Computed values

sapphire (alumina), As_Al, charge -3, spin 1/2, about C1 symmetry, nucleus: Al with 6 O at 1.85 to 2.02 Å, 2.67 Å from the atom with the most spin by r²SCAN on HSE06 geometries (remark: this charge is never the stable one; the isotropic part lacks core polarization) → isotropic ²⁷Al HFCC 20.2 MHz, axial hyperfine coupling constant b of ²⁷Al with A∥ = a + 2b 5.04 MHz
aluminum nitride, Cl_N, charge -1, spin 1/2, about Cs symmetry, nucleus: Al with 4 N at 1.92 to 2.03 Å, 2.69 Å from the atom with the most spin by PBEsol on HSE06 geometries (remark: the isotropic part lacks core polarization) → isotropic ²⁷Al HFCC -17.3 MHz, axial hyperfine coupling constant b of ²⁷Al with A∥ = a + 2b -1.14 MHz
IGZO [No. 10], (Al_Ga–Zn_Ga) defect complex, Ga and Zn ordered in rows, charge 0, spin 1/2, about Cs symmetry, nucleus: Al with 5 O at 1.81 to 1.93 Å, part of the defect, 1.84 Å from the atom with the most spin by DD-PBE0 on HSE06 geometries (remark: the isotropic part lacks core polarization) → isotropic ²⁷Al HFCC -26.0 MHz, axial hyperfine coupling constant b of ²⁷Al with A∥ = a + 2b 1.01 MHz
gallium nitride, (Al_Ga–Nᵢ) defect complex, charge 0, spin 1/2, about C1 symmetry, nucleus: Al with 5 N at 1.85 to 2.15 Å, part of the defect, 1.85 Å from the atom with the most spin by DD-PBE0 on HSE06 geometries (remark: the isotropic part lacks core polarization) → isotropic ²⁷Al HFCC -8.48 MHz, axial hyperfine coupling constant b of ²⁷Al with A∥ = a + 2b 2.25 MHz
alpha-quartz silica, (Al_Si–B_Si) defect complex, charge -1, spin 1/2, about C1 symmetry, nucleus: Al with 4 O at 1.70 to 1.84 Å, part of the defect, 1.84 Å from the atom with the most spin by DD-PBE0 on HSE06 geometries (remark: HSE06, which gave the structure, may spread the hole too far; the isotropic part lacks core polarization) → isotropic ²⁷Al HFCC -25.6 MHz, axial hyperfine coupling constant b of ²⁷Al with A∥ = a + 2b 1.08 MHz
sinoite (disilicon dinitride oxide), (Al_Si–Hᵢ) defect complex, charge -1, spin 1/2, about C1 symmetry, nucleus: Al with 1 O at 1.71 Å and 3 N at 1.83 to 1.84 Å, part of the defect, 3.29 Å from the atom with the most spin by HSE06 hybrid DFT (remark: this charge is never the stable one; the isotropic part lacks core polarization) → isotropic ²⁷Al HFCC -1.25 MHz, axial hyperfine coupling constant b of ²⁷Al with A∥ = a + 2b 0.47 MHz
carbon [No. 227], Al_C, charge +1, spin 1, about C3v symmetry, nucleus: Al with 4 C at 1.76 to 1.81 Å, part of the defect, 1.81 Å from the atom with the most spin by DD-PBE0 on HSE06 geometries (remark: probably depends on the cell's size; the isotropic part lacks core polarization) → isotropic ²⁷Al HFCC -33.5 MHz, axial hyperfine coupling constant b of ²⁷Al with A∥ = a + 2b -10.7 MHz
monoclinic HfO2 [P21/c], Al on Hf's site next to F on O's site, charge +1, spin 1/2, on the O site with 3 Hf at a mean 2.08 Å, about C1 symmetry, nucleus: Al with 5 O at 1.84 to 2.00 Å, part of the defect, 2.91 Å from the atom with the most spin by PBEsol on HSE06 geometries (remark: a lower, rearranged state exists; the isotropic part lacks core polarization) → isotropic ²⁷Al HFCC -2.65 MHz, axial hyperfine coupling constant b of ²⁷Al with A∥ = a + 2b 0.38 MHz